DFT results

Crystal, System, Functional, Remark, Result
a free-standing (-111) film of 5 cation layers cut from monoclinic (P21/c) HfO2, with 2 H2O taken up on each face per 44 Å² cell, PBEsol on r2SCAN+rVV10 geometries, not checked against measurements, E − E_ref (ref.: bulk monoclinic P21/c with isolated H2O at 0 K) 46.5 meV per cation
free-standing (100) slab of polar orthorhombic (Pca21) ZrO2 with 2 cation layers, "polar c axis, coverage of 2 H2O per 26 Å² on each face", HSE06 on r2SCAN+rVV10 geometries, not checked against measurements, E − E_ref (ref.: bulk monoclinic P21/c with isolated H2O at 0 K) 55.9 meV per cation; bulk energy of the parent phase with respect to monoclinic P21/c bulk 62.7 meV per cation
antipolar Pbca Hf0.5Zr0.5O2 (100) slab in vacuum (6 cation layers), "orientation given in the axes of a 10.0 × 5.2 × 5.1 Å cell, Hf planes alternating with Zr planes, 2 H2O per surface, in-plane cell area 27 Å²", PBEsol on r2SCAN+rVV10 geometries, not checked against measurements, E − E_ref (ref.: bulk monoclinic P21/c with isolated H2O at 0 K) -1.1 meV per cation; bulk energy of the parent phase with respect to monoclinic P21/c bulk 40.9 meV per cation